[r²SCAN] Be2Nb3 (space group No. 127), structure optimized with r2SCAN: ballistic conductance per unit area across the (001) plane = 0.896 ×10¹⁵ S/m², ballistic conductance per unit area across the (100) plane = 0.746 ×10¹⁵ S/m², ballistic conductance per unit area across the (110) plane = 0.691 ×10¹⁵ S/m², ballistic conductance per unit area across the (101) plane = 0.882 ×10¹⁵ S/m², ballistic conductance per unit area across the (111) plane = 0.860 ×10¹⁵ S/m²
[r²SCAN] Al3Pt5 (space group No. 55), geometry optimized at the r²SCAN level, axis convention c < a < b: ballistic conductance per unit area across the (001) plane = 0.342 ×10¹⁵ S/m², ballistic conductance per unit area across the (100) plane = 0.313 ×10¹⁵ S/m², ballistic conductance per unit area across the (010) plane = 0.443 ×10¹⁵ S/m², ballistic conductance per unit area across the (110) plane = 0.353 ×10¹⁵ S/m², ballistic conductance per unit area across the (101) plane = 0.334 ×10¹⁵ S/m², ballistic conductance per unit area across the (011) plane = 0.367 ×10¹⁵ S/m²
[LAK] Cu4MgY (space group No. 216), structure optimized with r2SCAN: ballistic conductance per unit area across the (001) plane = 0.524 ×10¹⁵ S/m², ballistic conductance per unit area across the (110) plane = 0.580 ×10¹⁵ S/m², ballistic conductance per unit area across the (111) plane = 0.579 ×10¹⁵ S/m²
[r²SCAN] ScGe (space group No. 63) (remark: not checked against measurements): ballistic conductance per unit area across the (111) plane = 0.562 ×10¹⁵ S/m², ballistic conductance per area, mean over all planes = 0.472 ×10¹⁵ S/m²
[HSE] SnCuZr (space group No. 62), structure optimized with r2SCAN, axes chosen so that c > a > b: ballistic conductance per unit area across the (001) plane = 0.262 ×10¹⁵ S/m², ballistic conductance per unit area across the (100) plane = 0.413 ×10¹⁵ S/m², ballistic conductance per unit area across the (010) plane = 0.288 ×10¹⁵ S/m², ballistic conductance per unit area across the (110) plane = 0.336 ×10¹⁵ S/m², ballistic conductance per unit area across the (101) plane = 0.384 ×10¹⁵ S/m², ballistic conductance per unit area across the (011) plane = 0.286 ×10¹⁵ S/m²
[GGA-PBEsol] BaLiGe2 (space group No. 62), structure optimized with r2SCAN, axes chosen so that c > a > b: ballistic conductance per unit area across the (001) plane = 0.0759 ×10¹⁵ S/m², ballistic conductance per unit area across the (100) plane = 0.278 ×10¹⁵ S/m², ballistic conductance per unit area across the (010) plane = 0.244 ×10¹⁵ S/m², ballistic conductance per unit area across the (110) plane = 0.241 ×10¹⁵ S/m², ballistic conductance per unit area across the (101) plane = 0.237 ×10¹⁵ S/m², ballistic conductance per unit area across the (011) plane = 0.229 ×10¹⁵ S/m²
[HSE] SnCu3 (space group No. 194) (remark: not checked against measurements): ballistic conductance per unit area across the (0001) plane = 0.716 ×10¹⁵ S/m², ballistic conductance per unit area across the (10-10) plane = 0.729 ×10¹⁵ S/m², ballistic conductance per unit area across the (11-20) plane = 0.750 ×10¹⁵ S/m², ballistic conductance per unit area across the (10-11) plane = 0.764 ×10¹⁵ S/m², ballistic conductance per area, mean over all planes = 0.751 ×10¹⁵ S/m²
[HSE] Al4Zr5 (space group No. 193), structure optimized with r2SCAN: ballistic conductance per unit area across the (0001) plane = 0.467 ×10¹⁵ S/m², ballistic conductance per unit area across the (10-10) plane = 0.271 ×10¹⁵ S/m², ballistic conductance per unit area across the (11-20) plane = 0.269 ×10¹⁵ S/m², ballistic conductance per unit area across the (10-11) plane = 0.431 ×10¹⁵ S/m²